Calculations on Rh impurity in niobium trialuminide in I4/mmm (chemical potentials bounded by the elemental phases or spontaneous vacancy formation, competing compounds not considered) with r2SCAN meta-GGA (remark: this method missed its lab check) yield an equilibrium Ea for Al-vacancy-assisted diffusion from the ground-state site, Nb-rich of 3.69 eV and an Al-rich equilibrium activation enthalpy of diffusion via V_Al, with its most stable site as the zero of energy of 6.18 eV.

Calculations on dissolved Ti in PtAl2 in Fm-3m (rich limits set by the pure elements or spontaneous vacancies, ignoring other compounds) with PBEsol on r2SCAN geometries (remark: the same calculation in r2SCAN missed its lab check) yield an equilibrium Ea for Al-vacancy-assisted diffusion from the ground-state site, Pt-rich of 2.20 eV and an Al-rich equilibrium activation enthalpy of diffusion via V_Al, with its most stable site as the zero of energy of 3.49 eV.

With r2SCAN meta-GGA, we obtain for Os impurity in AlSc in Pm-3m (chemical potentials bounded by the elemental phases or spontaneous vacancy formation, competing compounds not considered) (remark: this method missed its lab check) an equilibrium Ea for Al-vacancy-assisted diffusion from the ground-state site, Sc-rich of 3.31 eV and an Al-rich equilibrium activation enthalpy of diffusion via V_Al, with its most stable site as the zero of energy of 4.30 eV.

With optB86b-vdW on r2SCAN geometries, we obtain for Si impurity in rhodium aluminide in Pm-3m (chemical potentials bounded by the elemental phases or spontaneous vacancy formation, competing compounds not considered) (remark: the same calculation in r2SCAN missed its lab check) an equilibrium Ea for Al-vacancy-assisted diffusion from the ground-state site, Rh-rich of 1.79 eV and an Al-rich equilibrium activation enthalpy of diffusion via V_Al, with its most stable site as the zero of energy of 3.52 eV.